Crystal; Space group; System; Method; Result
ReW2NbS8; No. 25; substitutional molybdenum on the tungsten site (site 2 of 2), 1 in 4; rev-vdW-DF2; DOS near EF (about ±0.4 eV) 0.366 states/eV per atom
Be2CaGe2; No. 129; substitutional hafnium on the calcium site, 1 in 8; MACE-MPA-0 (machine-learned potential); substitution energy E_sub 1.3 eV
Bi3GaBr3; Pm-3m; -; DFT (PBEsol); average volume per atom 31 Å^3/atom
GeTiO3; -; sheet; DFT (PBE); EA 3.9 eV